DFT results

gas-phase dissociation SiH3(CH2SiMe3) → SiH2(CH2SiMe3) + H | ωB97M-V//ωB97X-D3(BJ) (remark: not checked against measurements) | bond dissociation energy (BDE) at 0 K 3.92 eV
CaNi2Ge2 [I4/mmm] | r2SCAN+SOC (remark: not checked against measurements) | ρλ along the a axis at constant λ 9.08 ×10⁻¹⁶ Ω m² | ρλ along the c axis at constant λ 11.8 ×10⁻¹⁶ Ω m² | orientation-averaged ρ₀λ figure of merit in the constant-mean-free-path approximation 9.84 ×10⁻¹⁶ Ω m²
Al [Fm-3m], (111) cleavage through a layer of substitutional Cu on Al sites, Cu areal density 3.63 nm⁻², i.e. 1 per 4 in-plane primitive cells, uncharged cell, interlayer spacing 2.30 Å at the cut | PBEsol on rescaled r2SCAN geometries (remark: not checked against measurements) | relaxed cleavage energy (sum over both faces) 2.00 J m-2
fluorinated (-111)-oriented slab of monoclinic HfO2 with 18.3 × 10¹⁴ fluorine atoms per cm², reaction Hf* + 4 F* + 2 Sn(acac)2(g) → Hf vacancy + HfF2(acac)2(g) + 2 SnF(acac)(g) at a top Hf atom (originally bonded to already come out onto the surface, 6.3 Å from its site, and has 6 F), surface: rebuilt, cell area: 1.31 nm² | HSE06-D3(BJ)//r2SCAN+rVV10 (remark: r2SCAN+rVV10 missed its lab check on which materials etch; the surface has many rebuilt forms, and lower ones may exist; the surface is metastable, as it has a lower form) | ΔE_rxn per atom removed (overall reaction) 1.63 eV